First-principles data

Q: What does PBEsol at r2SCAN's lattice give for a pair made of an interstitial H atom and a substitutional Pt atom in c-silicon (Cs geometry, charge q = +1) (remark: the structure may be metastable in r2SCAN; may depend on the cell's size and k-points)?
A: The bond length r(H–Pt) in the defect centre is 1.679 angstrom.